Simulation summary

Q: What does r²SCAN give for an extra Zn atom in amorphous TiB2 (relaxed from the largest voids, mean over sites) (remark: this method missed its lab check; a learned potential made the glass; the glass settled further at some sites; single hops understate the barrier to diffusion)?
A: The lowest barrier for a single hop is 1.86 eV.

Q: What does PBEsol on r²SCAN geometries give for tungsten interstitial in amorphous Ni55W45 (largest interstitial voids as initial sites, relaxed, arithmetic mean over sites) (remark: the same calculation in r2SCAN missed its lab check; a learned potential made the glass; single hops understate the barrier to diffusion)?
A: The lowest barrier for a single hop is 2.04 eV.

Task: estimate the r²SCAN result for an extra Sb atom in amorphous Cu50Ta50 (relaxed from the largest voids, mean over sites) (remark: this method missed its lab check; a learned potential made the glass; single hops understate the barrier to diffusion).
Answer: lowest barrier for a single hop 1.13 eV

Task: estimate the r²SCAN result for antimony interstitial in amorphous Ta75Si25 (largest interstitial voids as initial sites, relaxed, arithmetic mean over sites) (remark: this method missed its lab check; a learned potential made the glass; other atoms move most in some hops; single hops understate the barrier to diffusion).
Answer: lowest barrier for a single hop 1.47 eV and solution energy at the saddle point of the lowest-barrier hop, relative to bulk Sb 3.53 eV

Task: estimate the RPBE on r²SCAN geometries result for indium interstitial in amorphous TiSi (largest interstitial voids as initial sites, relaxed, arithmetic mean over sites) (remark: the same calculation in r2SCAN missed its lab check; a learned potential made the glass; other atoms move most in some hops; some hops end in hardly any well; single hops understate the barrier to diffusion).
Answer: lowest barrier for a single hop 1.61 eV and solution energy at the saddle point of the lowest-barrier hop, relative to bulk In 3.15 eV

Q: What does PBEsol on r²SCAN geometries give for an extra Ga atom in amorphous Ru70Ta30 (relaxed from the largest voids, mean over sites) (remark: the same calculation in r2SCAN missed its lab check; a learned potential made the glass; other atoms move most in some hops; single hops understate the barrier to diffusion)?
A: The lowest barrier for a single hop is 1.55 eV.

Task: estimate the r²SCAN result for zinc interstitial in amorphous W4N (largest interstitial voids as initial sites, relaxed, arithmetic mean over sites) (remark: this method missed its lab check; a learned potential made the glass; single hops understate the barrier to diffusion).
Answer: lowest barrier for a single hop 2.05 eV and solution energy at the saddle point of the lowest-barrier hop, relative to bulk Zn 2.90 eV

Q: What does RPBE on r²SCAN geometries give for phosphorus interstitial in amorphous TaC (largest interstitial voids as initial sites, relaxed, arithmetic mean over sites) (remark: the same calculation in r2SCAN missed its lab check; a learned potential made the glass; the glass settled further at some sites; single hops understate the barrier to diffusion)?
A: The lowest barrier for a single hop is 1.38 eV and the solution energy at the saddle point of the lowest-barrier hop, relative to bulk P is 1.51 eV.

Q: What does r²SCAN give for lanthanum interstitial in amorphous Cu50Ta50 (largest interstitial voids as initial sites, relaxed, arithmetic mean over sites) (remark: this method missed its lab check; a learned potential made the glass; other atoms move most in some hops; single hops understate the barrier to diffusion)?
A: The lowest barrier for a single hop is 1.28 eV.